DFT results

compound & functional & remark & harmonic free energy of adsorption at 10 Pa (200 °C) [eV] & harmonic free energy of adsorption at 10 Pa (300 °C) [eV] & harmonic free energy of adsorption at 10 Pa (400 °C) [eV] \\
\hline
CH3C(CH3)NH adsorbed on Al-terminated Ni2Al3(10-11) & r2SCAN+rVV10//rev-vdW-DF2 & the same calculation in rev-vdW-DF2 missed its lab check on binding energies & -0.98 & -0.69 & -0.40 \\